First-principles data

Compound & Space group & Case & Method & Remark & Result \\
\hline
Mg$_5$Zn$_3$O$_8$ & Pm & neutral point defect V$_{O}$ (site 6 of 8), 32-atom cell & HSE06 & - & computed widest gap near the Fermi level 2.927 eV; computed gap between filled and empty levels 2.927 eV \\
Au$_5$Cu$_4$(001) surface & I4/mmm & 5.5 Å film & HSE06 & doubtful & density of states within about 0.2 eV of the Fermi level 0.239 states/eV per atom \\